tetragonal Ti-Ta-Co compound TiTa3Co8 in P-4m2, -2% biaxial strain in the (001) plane; EAM (force field); mean atomic volume: 13 Å^3/atom
hexagonal Au-Pd-In compound AuPdIn in P63/mmc; DFT (PBEsol); mean atomic volume: 17 Å^3/atom